Calculated properties

- reduced-density amorphous InGaZnO4 (ρ = 4.75 g cm⁻³), O atom (neighbours Ga at 1.94 Å (which has 4 O), In at 2.10 Å (4 O), In at 2.11 Å (5 O); 3.02 Å from the defect) at an O vacancy (charge +1; the missing O was bonded to 3 In; nearest metals In at 1.8 Å, In at 2.0 Å, In at 2.2 Å, Zn at 3.2 Å and Zn at 3.4 Å): DFT (r2SCAN) (remark: not checked against measurements; a learned potential made the glass; this form is never the stable one in HSE06) isotropic hyperfine interaction constant of the ¹⁷O nucleus -65.9 MHz, principal ¹⁷O HFCC (smallest in magnitude) -53.6 MHz, intermediate-magnitude principal value of the ¹⁷O hyperfine tensor -54.1 MHz, principal ¹⁷O hyperfine coupling constant of largest magnitude -89.8 MHz
- amorphous Ga-Zn oxide (Ga:Zn = 5:1), O atom (neighbours Ga at 1.84 Å (which has 4 O), Ga at 1.88 Å (3 O), Ga at 1.93 Å (5 O); 2.98 Å from the defect) at an O vacancy (charge +1; the missing O was bonded to 3 Ga; nearest metals Ga at 1.7 Å, Ga at 1.8 Å, Ga at 2.3 Å, Ga at 3.4 Å and Ga at 3.4 Å): HSE06 on r²SCAN geometries (remark: not checked against measurements; a learned potential made the glass; this form is never the stable one in HSE06) isotropic hyperfine interaction constant of the ¹⁷O nucleus -64.6 MHz, principal ¹⁷O HFCC (smallest in magnitude) -53.8 MHz, intermediate-magnitude principal value of the ¹⁷O hyperfine tensor -54.3 MHz, principal ¹⁷O hyperfine coupling constant of largest magnitude -85.7 MHz
- a-GaZnO (Ga:Zn = 2:1), O atom (neighbours Ga at 1.82 Å (which has 3 O), Ga at 1.90 Å (4 O), Ga at 1.96 Å (5 O); 2.89 Å from the defect) at an O vacancy (charge +1; the missing O was bonded to 2 Ga and 1 Zn; nearest metals Ga at 1.9 Å, Zn at 2.0 Å, Ga at 2.2 Å, Ga at 3.2 Å and Ga at 3.5 Å): HSE06 on r²SCAN geometries (remark: not checked against measurements; a learned potential made the glass; this form is never the stable one in HSE06) isotropic hyperfine interaction constant of the ¹⁷O nucleus -67.0 MHz, principal ¹⁷O HFCC (smallest in magnitude) -52.0 MHz, intermediate-magnitude principal value of the ¹⁷O hyperfine tensor -53.0 MHz, principal ¹⁷O hyperfine coupling constant of largest magnitude -96.0 MHz
- a-Ga2O3, O atom (neighbours Ga at 1.85 Å (which has 4 O), Ga at 1.89 Å (5 O), Ga at 1.91 Å (3 O); 3.06 Å from the defect) at an O vacancy (charge +1; the missing O was bonded to 3 Ga; nearest metals Ga at 1.8 Å, Ga at 2.1 Å, Ga at 3.0 Å, Ga at 3.2 Å and Ga at 3.3 Å): LAK on r²SCAN geometries (remark: not checked against measurements; a learned potential made the glass; this form is never the stable one in HSE06) isotropic hyperfine interaction constant of the ¹⁷O nucleus -67.4 MHz, principal ¹⁷O HFCC (smallest in magnitude) -53.7 MHz, intermediate-magnitude principal value of the ¹⁷O hyperfine tensor -54.0 MHz, principal ¹⁷O hyperfine coupling constant of largest magnitude -94.5 MHz
- a-InZnO (In:Zn = 1:2), O atom (neighbours Zn at 1.93 Å (which has 4 O), Zn at 1.93 Å (3 O), Zn at 1.95 Å (4 O), Zn at 2.06 Å (4 O); 3.12 Å from the defect) at an O vacancy (charge +1; the missing O was bonded to 1 In and 2 Zn; nearest metals Zn at 1.9 Å, Zn at 1.9 Å, In at 2.1 Å, Zn at 3.3 Å and Zn at 3.4 Å): HSE06 on r²SCAN geometries (remark: not checked against measurements; a learned potential made the glass; this form is never the stable one in HSE06) isotropic hyperfine interaction constant of the ¹⁷O nucleus -29.6 MHz, principal ¹⁷O HFCC (smallest in magnitude) -20.3 MHz, intermediate-magnitude principal value of the ¹⁷O hyperfine tensor -20.5 MHz, principal ¹⁷O hyperfine coupling constant of largest magnitude -48.0 MHz
- amorphous oxide with a metal composition of In:Ga:Zn = 1:2:1, O atom (neighbours Ga at 1.88 Å (which has 4 O), Zn at 1.91 Å (3 O), Zn at 1.99 Å (5 O); 3.06 Å from the defect) at an O vacancy (charge +1; the missing O was bonded to 1 In, 1 Ga and 1 Zn; nearest metals In at 1.9 Å, Zn at 2.0 Å, Ga at 2.6 Å, Ga at 3.7 Å and Ga at 3.9 Å): DFT (r2SCAN) (remark: not checked against measurements; a learned potential made the glass; this form is never the stable one in HSE06) isotropic hyperfine interaction constant of the ¹⁷O nucleus -66.0 MHz, principal ¹⁷O HFCC (smallest in magnitude) -45.0 MHz, intermediate-magnitude principal value of the ¹⁷O hyperfine tensor -45.0 MHz, principal ¹⁷O hyperfine coupling constant of largest magnitude -107 MHz
- a-InGaO (In:Ga = 1:2), O atom (neighbours Ga at 1.88 Å (which has 4 O), Ga at 2.08 Å (5 O), In at 2.22 Å (5 O), In at 2.35 Å (6 O); 2.41 Å from the defect) at an O vacancy (charge +1; the missing O was bonded to 1 In and 2 Ga; nearest metals Ga at 1.5 Å, Ga at 1.9 Å, In at 2.4 Å, Ga at 3.5 Å and Ga at 3.5 Å): LAK on r²SCAN geometries (remark: not checked against measurements; a learned potential made the glass; this form is never the stable one in HSE06) isotropic hyperfine interaction constant of the ¹⁷O nucleus -43.5 MHz, principal ¹⁷O HFCC (smallest in magnitude) -30.6 MHz, intermediate-magnitude principal value of the ¹⁷O hyperfine tensor -30.8 MHz, principal ¹⁷O hyperfine coupling constant of largest magnitude -69.1 MHz
- amorphous oxide with a metal composition of In:Ga:Zn = 1:1:4, O atom (neighbours Ga at 1.89 Å (which has 5 O), Zn at 2.04 Å (4 O), Ga at 2.08 Å (5 O), In at 2.25 Å (5 O); H at 2.21 Å; 2.21 Å from the defect) at interstitial H (charge 0; as H on metal; nearest metals Zn at 1.8 Å, Zn at 2.1 Å, Ga at 2.4 Å, Zn at 2.4 Å and Zn at 2.9 Å): LAK on r²SCAN geometries (remark: a learned potential made the glass; this form is never the stable one in HSE06) isotropic hyperfine interaction constant of the ¹⁷O nucleus -35.2 MHz, principal ¹⁷O HFCC (smallest in magnitude) -16.5 MHz, intermediate-magnitude principal value of the ¹⁷O hyperfine tensor -16.7 MHz, principal ¹⁷O hyperfine coupling constant of largest magnitude -72.3 MHz
- a-InGaO (In:Ga = 1:5), O atom (neighbours Ga at 1.82 Å (which has 4 O), Ga at 1.87 Å (4 O), Ga at 1.91 Å (3 O); 2.91 Å from the defect) at an O vacancy (charge +1; the missing O was bonded to 4 Ga; nearest metals Ga at 1.9 Å, Ga at 2.1 Å, Ga at 2.4 Å, Ga at 2.4 Å and Ga at 3.2 Å): LAK on r²SCAN geometries (remark: not checked against measurements; a learned potential made the glass; this form is never the stable one in HSE06) isotropic hyperfine interaction constant of the ¹⁷O nucleus -82.0 MHz, principal ¹⁷O HFCC (smallest in magnitude) -73.0 MHz, intermediate-magnitude principal value of the ¹⁷O hyperfine tensor -73.0 MHz, principal ¹⁷O hyperfine coupling constant of largest magnitude -100 MHz
- amorphous oxide with a metal composition of In:Ga:Zn = 4:1:1, O atom (neighbours Ga at 1.87 Å (which has 3 O), Zn at 2.00 Å (4 O), Ga at 2.03 Å (5 O), In at 2.25 Å (5 O); 2.85 Å from the defect) at an O vacancy (charge +1; the missing O was bonded to 1 In, 1 Ga and 2 Zn; nearest metals Ga at 1.8 Å, In at 2.3 Å, Zn at 2.3 Å, Zn at 2.5 Å and Zn at 3.4 Å): HSE06 on r²SCAN geometries (remark: not checked against measurements; a learned potential made the glass; it may ionize in a larger cell; this form is never the stable one in HSE06) isotropic hyperfine interaction constant of the ¹⁷O nucleus -48.4 MHz, principal ¹⁷O HFCC (smallest in magnitude) -38.2 MHz, intermediate-magnitude principal value of the ¹⁷O hyperfine tensor -38.5 MHz, principal ¹⁷O hyperfine coupling constant of largest magnitude -68.4 MHz
- amorphous oxide with a metal composition of In:Ga:Zn = 4:2:3, O atom (neighbours In at 2.16 Å (which has 5 O), In at 2.17 Å (4 O), In at 2.25 Å (6 O), In at 2.33 Å (6 O); 2.86 Å from the defect) at an O vacancy (charge +1; the missing O was bonded to 3 In and 1 Zn; nearest metals Zn at 2.0 Å, In at 2.1 Å, In at 2.5 Å, In at 3.0 Å and Zn at 3.6 Å): LAK on r²SCAN geometries (remark: not checked against measurements; a learned potential made the glass; it may ionize in a larger cell; this form is never the stable one in HSE06) isotropic hyperfine interaction constant of the ¹⁷O nucleus -95.0 MHz, principal ¹⁷O HFCC (smallest in magnitude) -84.0 MHz, intermediate-magnitude principal value of the ¹⁷O hyperfine tensor -84.0 MHz, principal ¹⁷O hyperfine coupling constant of largest magnitude -116 MHz
- a-GaZnO (Ga:Zn = 1:5), O atom (neighbours Zn at 1.91 Å (which has 3 O), Zn at 1.98 Å (4 O), Zn at 1.99 Å (4 O), Zn at 2.05 Å (4 O); 2.8 Å from the defect) at an O vacancy (charge +1; the missing O was bonded to 1 Ga and 2 Zn; nearest metals Ga at 1.7 Å, Zn at 1.9 Å, Zn at 2.0 Å, Ga at 3.1 Å and Zn at 3.2 Å): LAK on r²SCAN geometries (remark: not checked against measurements; a learned potential made the glass; this form is never the stable one in HSE06) isotropic hyperfine interaction constant of the ¹⁷O nucleus -34.4 MHz, principal ¹⁷O HFCC (smallest in magnitude) -23.4 MHz, intermediate-magnitude principal value of the ¹⁷O hyperfine tensor -23.6 MHz, principal ¹⁷O hyperfine coupling constant of largest magnitude -56.2 MHz